Compound, System, Method, Remark, "log D (base 10, D in cm²/s) at 100 °C with EF pinned at the CBM and trapping in the -1 charge state", "log D (base 10, D in cm²/s) at 200 °C with EF pinned at the CBM and trapping in the -1 charge state", "log D (base 10, D in cm²/s) at 300 °C with EF pinned at the CBM and trapping in the -1 charge state", "log D (base 10, D in cm²/s) at 400 °C with EF pinned at the CBM and trapping in the -1 charge state"
H_i in amorphous InGaZnO₄ with a low mass density of 5.53 g/cm³, "N = 168 atoms, sample 8", HSE06 (relaxed in HSE06) + transition-state theory with r²SCAN prefactors, "a learned potential made the glass; the activation energy is too high, to judge by measurements", -18.8, -15.0, -12.6, -10.9